formula; space group; system; method; remark; electron affinity [eV]
chalcopyrite cadmium silicon diphosphide(110) slab; -; 10.0 Å thick; r²SCAN+D4; -; 4.4
europium dihydride (EuH₂); #62; (001) surface plane, 6.9 Å thick; hybrid DFT (HSE06); -; 1.2
Ge₂Si₃(001) slab; #15; H-terminated 12.4 Å slab; WC; -; 3.5
Cs₄RuO₄(010) slab; #12; 6.6 Å thick; hybrid DFT (HSE06); -; 0.7
W₂Mo₃S₂Se₈; #8; 2D form, 2 monolayers; HSE12s; doubtful; 3.9
MgAgCl₃(112̄0) slab; #148; 13.0 Å thick; SOGGA; -; 4.1
RbNa₂SbO₄(100) slab; #121; 11.9 Å thick; MS-PBEl; -; 3.1
Ca₂BiF(001) slab; #14; 3.4 Å thick; r²SCAN+SOC; -; 2.5
Ag₂SnS₂Te(100) slab; #36; 18.4 Å thick; DFT (LDA); -; 4.8
Cd₄ZnS₃Se₂(010) slab; #8; 8.2 Å thick; DFT (PBEsol); -; 4.2
Ga₂SeS; #160; 2D form, 3 monolayers; vdW-DF-C09; doubtful; 3.7
Sc2Se3; P21/m; (010) surface, 3.8 Å film; DFT (r2SCAN); -; 4.2